Cu substituting for Sc at the Al$_3$Sc(111)/Ta-terminated WC-type TaN(0001) coincidence interface, optimal segregation site, A = 0.87 nm² per solute, coincidence lattice of 1:4 surface meshes, azimuthal rotation 0°, TaN strained by -1.6% and -1.6% by DFT (r2SCAN) (remark: an idealized interface, with no sites tried inside the TaN) -> nearest Al neighbor distance of the Cu solute 2.82 Å, nearest Ta neighbor distance of the Cu solute 2.90 Å, nearest N neighbor distance of the Cu solute 3.87 Å, net Bader charge of the Cu solute -0.51 e, V$_{Vor}$(Cu solute) 16.5 Å³